Calculated properties

scalar-relativistic r2SCAN predicts that an isolated pair of neutral Rh and Ag atoms (lowest electronic state found) has a gap from the lowest to the next electron configuration found with the atoms 1.6 Å apart of 0.22 eV, a gap from the lowest to the next electron configuration found with the atoms 1.8 Å apart of 0.07 eV, a gap from the lowest to the next electron configuration found with the atoms 2 Å apart of 0.15 eV, a gap from the lowest to the next electron configuration found with the atoms 2.2 Å apart of 0.17 eV and a gap from the lowest to the next electron configuration found with the atoms 2.4 Å apart of 0.16 eV. r2SCAN+rVV10 gives Ca-substituted polar orthorhombic ZrO2 with Ca on 3.12% of cation sites and 1.56% of the O sites vacant to compensate it (in-plane lattice fixed to the polar phase's (001) plane at 0% biaxial strain, most stable orientation of this phase, one Zr31CaO63 special quasirandom structure) (remark: not checked against measurements) a shortest pseudocubic lattice parameter of 5.065 angstrom, an intermediate edge length of the pseudocubic cell of 5.103 angstrom and a longest pseudocubic axis of 5.273 angstrom.